Calculated properties

With hybrid DFT (HSE06), we obtain for orthorhombic NaPrTiO4 (space group Pmc21, orthorhombic) (remark: 4f levels left out) a calculated band gap of 4.31 eV.

Calculations on Rb2Mg2BiSb (space group P4mm) with hybrid DFT (HSE06) yield a calculated band gap of 1.36 eV.

With DFT (r2SCAN), we obtain for trigonal CsAu3Se2 (space group P-3m1, trigonal) a calculated band gap of 2.26 eV.

With hybrid DFT (HSE06), we obtain for orthorhombic Y4BiO4Br (space group Imma, orthorhombic) a calculated band gap of 1.88 eV.

With r²SCAN+U+rVV10, we obtain for MnPt3O7 (space group R-3) a calculated band gap of 1.42 eV.

Calculations on orthorhombic RbMgHfF7 (space group Cmcm, orthorhombic) with hybrid DFT (HSE06) yield a calculated band gap of 9.10 eV.

With hybrid DFT (HSE06), we obtain for tetragonal CsRbSe (space group I4/m, tetragonal) a calculated band gap of 2.43 eV.

Calculations on rhombohedral LuI3 (lutetium triiodide) (space group R-3, rhombohedral) with hybrid DFT (HSE06) yield a calculated band gap of 4.03 eV. Measurements on it find a band gap of 4.2 eV.

Calculations on monoclinic Na2ZnSiS4 (space group Pc, monoclinic) with HSEsol yield a calculated band gap of 4.31 eV.

Calculations on Cu2HgCl4 (space group I-42m) with r²SCAN+rVV10 yield a calculated band gap of 0.21 eV.

With hybrid DFT (HSE06), we obtain for Ac3SbO3F3 (space group R3m) a calculated band gap of 2.21 eV.

Calculations on calcite-type aluminium orthoborate (space group R-3c, rhombohedral) with PBE0 yield a calculated band gap of 8.75 eV.